DFT results

the reaction HI* → H* + I* on Si-terminated NiSi2(111) precovered with 6.9 I per nm², 1.15 nm² cell by r2SCAN+rVV10//rev-vdW-DF2 (remark: not checked against measurements; an adsorbed state may be short-lived) -> reaction energy with each species adsorbed separately -1.07 eV
SrZrO3-based perovskite alloy with 1 Y on the Zr sublattice and 1 F on the O sublattice per 8 formula units, most stable configuration found, fully relaxed, P1 symmetry, pseudocubic a ≤ b ≤ c by PBEsol (remark: not checked against measurements) -> length of lattice vector a 4.108 Å, lattice constant b 4.110 Å, unit cell parameter c 4.111 Å, Vf.u. 69.40 Å^3, average bond angle at the anions bridging octahedra 153.5 °, max(abs(α − 90°), abs(β − 90°), abs(γ − 90°)) 0.7 °
Al3Sc (Pm-3m), free-standing 2.15 nm diameter [111] nanowire, 151 atoms per repeat, as Al113Sc38 by r2SCAN (remark: this method missed its lab check on elements' work functions) -> Φ 3.81 eV
baddeleyite (ZrO2), chlorine-niobium pair (Cl_O–Nb_Zr), charge -1, spin 1/2, on the O site with 3 Zr at a mean 2.09 Å, about C1 symmetry, nucleus: Zr with 6 O at 2.03 to 2.26 Å and 1 Cl at 2.61 Å, 3.62 Å from the atom with the most spin by DD-PBE0 on HSE06 geometries (remark: not checked against measurements; the sign means little, as η is near 1) -> ⁹¹Zr quadrupole coupling constant CQ -36.3 MHz
α-cristobalite SiO2(101) with 4.9 single silanols per nm², C atom (in C4H12NOSi; bonded to N and 3 C) of the adsorbed product of the step O-SiH2(NHtBu)* + OH → O-SiH(NHtBu)(OH)* + H (earlier: SiH2(NHtBu)2 binds at O-H and loses NHtBu as tBuNH2), coverage 0.61 per nm² by PBEsol ΔSCF on r2SCAN+rVV10 geometries (remark: not checked against measurements; the product may have lower forms) -> core-level C 1s binding-energy shift (relative to C bonded to N and 3 C in gaseous SiH2(NHtBu)2) 0.18 eV
zincite (ZnO), zinc-site rhodium, charge 0, spin 3/2, about C3v symmetry, nucleus: Zn with 4 O at 1.96 to 1.98 Å, 3.24 Å from the atom with the most spin, mean of 3 alike by PBEsol on HSE06 geometries (remark: the isotropic part lacks core polarization) -> isotropic hyperfine coupling constant of ⁶⁷Zn -0.59 MHz, ⁶⁷Zn anisotropic hyperfine constant b (A∥ = a + 2b) -0.18 MHz
ZrB2 (P6/mmm), gold diffusing by the vacancy mechanism, on the Zr sublattice, in a pair with one Zr vacancy by RPBE on r2SCAN geometries (remark: not checked against measurements; may not be converged with the cell's size) -> solute–vacancy binding enthalpy at 0 K (positive when the pair is bound) 0.58 eV
aqueous H2SO5 oxidation of the Si–H bond in the SiGe model cluster SiH(GeH3)2–H, 3 extra explicit H2O, preassociated etchant at 1 mol/L, concerted oxidation by ωB97M-V/C-PCM//B3LYP-D4 (remark: this method missed its lab check; probably too high, as this functional overestimates saddles with a long O-O bond) -> relative Gibbs energy of the TS referenced to separated reactants (Si-O forms, H-O forms, Si-H breaks, O-O breaks, H transfers, 25 °C) 166.2 kJ/mol
the product complex of the gas-phase ligand exchange Zr(N(CH3)2)4 + Si2H6 → ZrH(N(CH3)2)3 + CH3N(CH3)SiH2SiH3, singlet by ωB97X-D3(BJ) -> Si–N separation for the bond created by the reaction 1.82 Å, MBO of the Si–N bond that forms in the reaction 0.83
Al2O3 on In0.5Ga0.5As(110), Ga dangling bond (backed by three As) with added F (charge 0; 0.6 Å into the In0.5Ga0.5As from the interface; nearest its centre are F at 1.0 Å, Ga at 1.0 Å and As at 2.5 Å) in a stack by PBEsol on HSE06 geometries (remark: atoms' shifts narrowly missed their lab check; one small model of the interface; the alloy is an ordered stand-in) -> defect-induced initial-state Ga 2p core-level shift for one atom 1.0 Å from the defect center 0.49 eV, defect-induced initial-state As 3d core-level shift for one atom 2.5 Å from the defect center 0.04 eV, defect-induced initial-state Al 2p core-level shift for one atom 2.7 Å from the defect center -0.15 eV, defect-induced initial-state As 3d core-level shift for one atom 2.9 Å from the defect center 0.18 eV, defect-induced initial-state As 3d core-level shift for one atom 3.0 Å from the defect center 0.13 eV, defect-induced initial-state O 1s core-level shift for one atom 3.2 Å from the defect center -0.22 eV
180° domain wall on (010) in ferroelectric orthorhombic Pca2_1 HfO2 with La substituted for Hf at the wall, with the tetragonal pattern reversed and the polar layers in register, which is locally Pbca, at +1% biaxial strain across the polar axis, charge -1, defect at (0, 0, 0) of the non-polar parent's cell, one defect per 53 Å² of wall, wall moving with oxygen crossing the cation plane by PBEsol on r2SCAN+rVV10 geometries (remark: not checked against measurements) -> domain-wall motion barrier without the defect, for the same wall area 0.836 eV
H-terminated Si(100)-(2×1) (one H per dimer atom), Sb atom (in C4H10O2Sb; bonded to 2 O, and to Si of the surface) of the adsorbed product of the step Si-H* + Sb(OEt)3 → Si-Sb(OEt)2* + EtOH, adsorbate coverage of 0.85 per nm² by r2SCAN ΔSCF on r2SCAN+rVV10 geometries (remark: its lab check passed, but had no case like this; its calibration, in a metal, may not carry over; the product may have lower forms; less sure, as electrons probably drifted into a level that the hole pulls down) -> Sb 3d5/2 core-level binding energy (CLBE, from the surface's pre-adsorption vacuum level, aligned to one measured peak) 533.89 eV
amorphous In-Ga oxide (In:Ga = 1:2), In atom (bonded to 6 O; to 5 O without the defect; 2.47 Å from the defect) at an O vacancy holding two H (charge +2; as one H on metal and a hydroxyl; the missing O was bonded to 1 In and 2 Ga; nearest metals Ga at 1.9 Å, In at 2.2 Å, Ga at 2.5 Å, Ga at 2.8 Å and Ga at 3.6 Å) by LAK on r2SCAN geometries (remark: such values missed their lab check, which had only other elements; a learned potential made the glass) -> nuclear quadrupole interaction constant C_Q(¹¹⁵In) -201 MHz
amorphous phase of In-Ga-Zn-O with 1:4:1 cation stoichiometry, Ga atom (bonded to 4 O; 3.63 Å from the defect) at an O vacancy holding one H (charge +1; as H on metal; the missing O was bonded to 1 In, 1 Ga and 2 Zn; nearest metals Zn at 1.9 Å, Zn at 1.9 Å, In at 2.2 Å, Ga at 2.5 Å and Ga at 3.6 Å) by r2SCAN (remark: not checked against measurements; a learned potential made the glass; without the cell's charged background, about 0.2 eV higher per unit of positive charge; with the core hole its sign may differ) -> initial-state contribution to the Ga 1s binding energy shift from the average over Ga atoms in the defect-free film 0.35 eV, initial-state contribution to the Ga 1s binding energy shift, referenced to the same atom with no defect present 0.40 eV
N on O's site near the interface of amorphous Al2O3 on amorphous In3GaZn2O8, 0.2 Å into the amorphous Al2O3 from interface 1, at a site bonded to 3 Al by HSE06 (remark: one site in one model; this method missed its lab check) -> effective correlation energy U for defect charge q = 0 -0.28 eV
antiparallel bilayer CaCl2 (CdI2 structure) in AbC AcB stacking, stacking sequence read from the bottom up, capital letters denote anions by HSE06 on r2SCAN+rVV10 geometries (remark: not checked against measurements) -> VBM relative to the vacuum level above (at 0.19 of the way from Γ to K) -9.022 eV, layer-resolved VBM weight (layer 1, numbered bottom to top) 43 %, layer-resolved VBM weight (layer 2, numbered bottom to top) 57 %, CBM at M vs. vacuum (top surface) -1.919 eV, fraction of the CBM state localized on layer 1 from the bottom 72 %, fraction of the CBM state localized on layer 2 from the bottom 28 %